Calculated properties

compound	symmetry	theory	result
Y3Ni2	R-3, No. 148	r²SCAN	mean Bader basin volume (Y) 19.5 Å³; mean Bader basin volume (Ni) 26.6 Å³
Sr2Au3Zn4Bi	P-4m2, No. 115	r²SCAN	mean Bader basin volume (Sr) 19.8 Å³; mean Bader basin volume (Au) 29.1 Å³; mean Bader basin volume (Zn) 16.9 Å³; mean Bader basin volume (Bi) 30.3 Å³
C10H10F3NO7	P-1	r²SCAN+rVV10	mean Bader basin volume (C) 5.9 Å³; mean Bader basin volume (H) 4.9 Å³; mean Bader basin volume (O) 15.7 Å³; mean Bader basin volume (N) 12.8 Å³; mean Bader basin volume (F) 14.9 Å³
Cs2LiAsS4	Fddd, No. 70	r²SCAN+rVV10	mean Bader basin volume (Cs) 39.6 Å³; mean Bader basin volume (Li) 3.5 Å³; mean Bader basin volume (As) 14.0 Å³; mean Bader basin volume (S) 36.2 Å³
HfSiAs	P4/nmm	r²SCAN	mean Bader basin volume (Hf) 13.3 Å³; mean Bader basin volume (Si) 17.8 Å³; mean Bader basin volume (As) 21.9 Å³
C14 Laves phase LuRu2	-	r²SCAN	mean Bader basin volume (Lu) 13.8 Å³; mean Bader basin volume (Ru) 18.6 Å³
Cs2KTlO3	C2/m, No. 12	r²SCAN+rVV10	mean Bader basin volume (Cs) 33.5 Å³; mean Bader basin volume (K) 19.6 Å³; mean Bader basin volume (Tl) 20.6 Å³; mean Bader basin volume (O) 18.4 Å³
TiTa2Ru	I4/mmm, No. 139	r²SCAN	mean Bader basin volume (Ti) 10.1 Å³; mean Bader basin volume (Ta) 17.8 Å³; mean Bader basin volume (Ru) 19.7 Å³
BaIn2P2	P63/mmc, No. 194	r²SCAN+rVV10	mean Bader basin volume (Ba) 26.5 Å³; mean Bader basin volume (In) 25.7 Å³; mean Bader basin volume (P) 30.4 Å³
KZrVF7	Pnna, No. 52	r²SCAN+U	mean Bader basin volume (K) 19.7 Å³; mean Bader basin volume (Zr) 9.5 Å³; mean Bader basin volume (V) 10.6 Å³; mean Bader basin volume (F) 14.4 Å³
Tl3AlS3	P21/c, No. 14	r²SCAN+rVV10	mean Bader basin volume (Tl) 29.7 Å³; mean Bader basin volume (Al) 5.1 Å³; mean Bader basin volume (S) 30.7 Å³
WFe3Pd12	P4/mmm, No. 123	r²SCAN	mean Bader basin volume (W) 13.6 Å³; mean Bader basin volume (Fe) 11.0 Å³; mean Bader basin volume (Pd) 15.5 Å³
Ni3SiP	Pmc21, No. 26	r²SCAN	mean Bader basin volume (Ni) 11.5 Å³; mean Bader basin volume (Si) 12.0 Å³; mean Bader basin volume (P) 16.2 Å³
Y3Ni4Si4	Immm	r²SCAN	mean Bader basin volume (Y) 14.1 Å³; mean Bader basin volume (Ni) 14.4 Å³; mean Bader basin volume (Si) 18.7 Å³
BaSrPb2Br8	Pmmm, No. 47	r²SCAN+rVV10	mean Bader basin volume (Ba) 26.9 Å³; mean Bader basin volume (Sr) 19.7 Å³; mean Bader basin volume (Pb) 25.2 Å³; mean Bader basin volume (Br) 37.1 Å³
CaLaAl3O7	P21, No. 4	r²SCAN	mean Bader basin volume (Ca) 12.8 Å³; mean Bader basin volume (La) 18.4 Å³; mean Bader basin volume (Al) 3.5 Å³; mean Bader basin volume (O) 16.5 Å³
NiPd3Sb2	Ibam	r²SCAN	mean Bader basin volume (Ni) 11.7 Å³; mean Bader basin volume (Pd) 17.4 Å³; mean Bader basin volume (Sb) 19.7 Å³
Ta2WMn	Pmma, No. 51	r²SCAN	mean Bader basin volume (Ta) 14.7 Å³; mean Bader basin volume (W) 18.6 Å³; mean Bader basin volume (Mn) 14.2 Å³
Ca4PtIn	C2/c, No. 15	r²SCAN	mean Bader basin volume (Ca) 18.2 Å³; mean Bader basin volume (Pt) 39.5 Å³; mean Bader basin volume (In) 67.9 Å³
Tl3Ce2VSe6	C2/m, No. 12	r²SCAN+rVV10	mean Bader basin volume (Tl) 30.4 Å³; mean Bader basin volume (Ce) 20.6 Å³; mean Bader basin volume (V) 12.3 Å³; mean Bader basin volume (Se) 32.1 Å³
Y2NbPd9	P4/mmm	r²SCAN	mean Bader basin volume (Y) 13.1 Å³; mean Bader basin volume (Nb) 12.9 Å³; mean Bader basin volume (Pd) 17.6 Å³
CsFePO4	P21, No. 4	r²SCAN+U	mean Bader basin volume (Cs) 35.5 Å³; mean Bader basin volume (Fe) 12.3 Å³; mean Bader basin volume (P) 2.8 Å³; mean Bader basin volume (O) 16.7 Å³
W2NiP3	C2/m, No. 12	r²SCAN	mean Bader basin volume (W) 13.6 Å³; mean Bader basin volume (Ni) 10.1 Å³; mean Bader basin volume (P) 15.5 Å³
Sr5Ca3Si4	Pm	r²SCAN	mean Bader basin volume (Sr) 22.9 Å³; mean Bader basin volume (Ca) 16.4 Å³; mean Bader basin volume (Si) 52.2 Å³